Computed values

AgBiO₃ (No. 167) by DFT-r2SCAN -> formation energy -0.65 eV atom⁻¹
RbC₂O₂ (No. 123) by r2SCAN+rVV10 -> formation energy -1.09 eV atom⁻¹